BeP2N4 (space group I-42d), temperature: 300, grain: 20 by r²SCAN → maximum directional lattice thermal conductivity at 300 K from the Boltzmann transport equation with r2SCAN 153.11 W/(m K), isotopically pure average lattice thermal conductivity at 300 K (r2SCAN, BTE) 151.33 W/(m K), 4ph scattering rate Γ_4ph normalised by the total rate for heat-carrying modes at 300 K (BTE with r2SCAN force constants) 1.2 %, thermal-conductivity-weighted median phonon mean free path at 300 K from r2SCAN BTE calculations 224.0 nm, lattice contribution to the thermal conductivity along a at 300 K (Boltzmann transport, r2SCAN functional) 149.94 W/(m K), κ_lat,b (300 K, BTE, r2SCAN) 149.94 W/(m K)
HgSe2Zn (space group P3_221) by r²SCAN+rVV10 → maximum directional lattice thermal conductivity at 300 K from the Boltzmann transport equation with r2SCAN 1.57 W/(m K)